Calculated properties

- Ti2Fe2Ir2AlGa (space group P-4m2): HSEsol theoretical bandgap 1.4 eV
- Cu5Co (space group P2/m): HSE12s theoretical bandgap 0.0 eV
- Ge2Sn3ZnO6 (space group P4mm): LDA theoretical bandgap 0.8 eV
- Pt2NiIrAl6 (space group P3m1): vdW-DF2 theoretical bandgap 0.0 eV
- gamma''-Ni3Nb (space group I4/mmm): optB88-vdW theoretical bandgap 0.0 eV
- Nb2Ta2SiC2 (space group R3m): vdW-DF3-opt1 theoretical bandgap 0.0 eV
- C4H8N3O4As (space group P1): DSH theoretical bandgap 6.5 eV
- NbP2 (space group C2/m), +3% biaxial strain in the (001) plane: LDA theoretical bandgap 0.0 eV
- ZnRu2W (space group P4/mmm): WC theoretical bandgap 0.0 eV
- CaMgTi4O10 (space group Amm2), +1% uniaxial strain along [001]: HSE06 theoretical bandgap 4.7 eV
- PdNbSi (space group Pnma): HSE06 theoretical bandgap 0.0 eV
- ZnRu3Mn2 (space group P-3m1): BEEF-vdW theoretical bandgap 0.0 eV